Computed values

## gas-phase dissociative ionization e⁻ + SiMeI2 → SiI2⁺ + CH3 + 2 e⁻
PBE0-D3(BJ)//ωB97X-D3(BJ) results
remark: not checked against measurements
thermochemical onset at 0 K: 10.80 eV

## gas-phase dissociative electron attachment e⁻ + c-C4H2F4 → C4H2F3⁻ (SMILES F[C]1C=CC1(F)F) + F, parent molecule: 3,3,4,4-tetrafluorocyclobutene
CCSD(T)//ωB97X-D3(BJ) results
remark: not checked against measurements
thermochemical onset at 0 K: 3.73 eV

## gas-phase dissociative ionization e⁻ + GeH2(OMe)2 → GeH2(OMe)⁺ + OCH3 + 2 e⁻
CCSD(T)//ωB97X-D3(BJ) results
remark: not checked against measurements
thermochemical onset at 0 K: 11.25 eV

## gas-phase dissociative electron attachment e⁻ + SiCl3(NHtBu) → SiCl2(NHtBu)⁻ + Cl
ωB97M-V//ωB97X-D3(BJ) results
remark: not checked against measurements
thermochemical onset at 0 K: 2.50 eV

## gas-phase dissociative electron attachment e⁻ + AlMe(vinyl) → Al(vinyl)⁻ + CH3
B2GP-PLYP-D3(BJ)//ωB97X-D3(BJ) results
remark: not checked against measurements
thermochemical onset at 0 K: 1.77 eV

## Au(OH)(g) + e⁻ → Au(g) + OH⁻(g)
ωB97M-V//ωB97X-D3(BJ) results
remark: not checked against measurements
thermochemical onset at 0 K: 0.61 eV

## the gas-phase ion-pair formation e⁻ + 1,3-C4H6 → CH2CHCCH2⁺ + H⁻ + e⁻, parent molecule: 1,3-butadiene
ωB97M-V//ωB97X-D3(BJ) results
remark: not checked against measurements
thermochemical onset at 0 K: 10.84 eV

## dissociative ionization of gaseous Zr(OH)2 by electron impact to give Zr(OH) + OH⁺ + 2 e⁻
B2GP-PLYP-D3(BJ)//ωB97X-D3(BJ) results
remark: not checked against measurements; a ground state's spin is unsure; spin-contaminated
thermochemical onset at 0 K: 18.40 eV